GeNbRu<sub>4</sub>Zn<sub>2</sub> [P4/mmm] by PET-OMat-S (machine-learned potential) -> lowest ω<sub>opt</sub>(Γ) (< 0 if imaginary) 93.53 cm-1